Simulation summary

crystal  system  functional  remark  result
bare noncrystalline Al2O3  reaction Hf(NEtMe)4 → Hf(NEtMe)3* + NEtMe* (Hf(NEtMe)4 = tetrakis(ethylmethylamido)hafnium), 1.11 nm² periodic slab model  rev-vdW-DF2//r2SCAN+rVV10  r2SCAN+rVV10 missed its lab check on barriers; an unconfirmed saddle; crowded by its periodic images; includes a rearrangement of the surface; one patch of a glass that a learned potential made  activation energy from the adsorbed state 1.11 eV
In-doped 3C-SiC (F-43m) with 3.12% of the Si sites substituted (1.5×10²¹ cm⁻³)  periodically doped with neutral impurities, r2SCAN cell parameters from before doping, excluding SOC  TASK on r2SCAN geometries  not checked against measurements; its carriers are neither clearly free nor bound  CBM shift upon doping, with host-core alignment 0.120 eV; spectral weight PKm(k) of the conduction band edge state 96 %; CBM weight on In 3.3 %; conduction band edge spin splitting (minority minus majority) 0.003 eV
gaseous MoCpBr2  name: dibromo(cyclopentadienyl)molybdenum  ωB97M-V//ωB97X-D3(BJ)  the doublet is spin-contaminated, so the true gap may differ much  ΔE_elec (doublet − quartet) 0.28 eV
interstitial O atom in the vicinity of the a-HfO2/a-InGaZn4O7 interface  interface #1, 7.1 Å into a-InGaZn4O7, bonds: In ×1, O ×1, Zn ×1 for charge 0 and Ga ×1, In ×1, Zn ×1 for charge -2  DFT (r2SCAN)  one site in one model; a metastable level in HSE06; the glass itself may hold the carrier; the defect moves or rebonds away from this site; not converged with the cell's size; the same calculation in HSE06 missed its lab check  (-1/-2) charge transition level above the VBM of amorphous InGaZn4O7 0.50 eV